First-principles data

Crystal  Space group  Case  Theory  Remark  Result
Y5TeSe5  C2/m  -  DFT (PBEsol)  -  frequency of the lowest Γ-point optical mode (negative values denote imaginary frequencies) 58.21 cm-1
Sn2Ir2Ba  Cmme  Ga substituting for Sn (4-fold site), on 1 of 12 sublattice sites  hybrid DFT (HSE06)  -  substitution energy E_sub 0.00 eV
In2BaO4  Fd-3m  -  PBEsol+D3  doubtful  hole effective mass (harmonic mean over directions) 3.443 m₀
MoV2Ge6  C222  -  MACE-MPA-0 (machine-learned potential)  -  G_Hill 102.5 GPa; Young's modulus E in the Hill approximation 252.1 GPa; ν (Hill average) 0.230; isotropic aggregate VP 6.109 km s⁻¹; isotropic aggregate VS 3.620 km s⁻¹; elastic Debye temperature θD 484.6 K
Zr5CdPb3  P63/mcm  -  hybrid DFT (HSE06)  -  calculated band gap Eg 0.00 eV
(11-20) Mo3CrC2N2 surface  P3m1  4.2 Å thick  DFT (PBEsol)  -  electron work function 4.25 eV
Al7P5As2  R3m  neutral Al interstitial, 56-atom cell  vdW-DF-cx  doubtful: the moment doesn't fit the electron count, so bands are partly filled on this k-mesh  total spin moment per cell 0.584 μ_B; largest local magnetic moment (spin contribution) 0.014 μ_B
(001) Nb5C2 surface  C2/c  13.6 Å thick  DFT (PBEsol)  -  E_surf 2.66 J/m^2
Hg3ZnS4  P6_3mc  -  MACE-MPA-0 (machine-learned potential)  -  bulk modulus B 52 GPa
BeZn3Se3S  R3m  -  GLLB-SC  -  me* 0.18 m₀
(10-11) ZnNi4 surface  R-3m  6.5 Å thick  hybrid DFT (HSE06)  doubtful: the cells may be in different spin or electronic states, so their differences needn't come from the stated change  D(E) averaged from about 0.2 eV below to about 0.2 eV above EF 0.326 states/eV per atom; spin polarization near the Fermi level -24.07 %; largest local magnetic moment (spin contribution) 1.110 μ_B
Zn4Pt3La2Mg  P-4m2  neutral La on the Zn site (site 2 of 3), 30-atom simulation cell, with respect to the elemental phases  PET-MAD-S 1.6 (machine-learned potential)  -  E_f 0.80 eV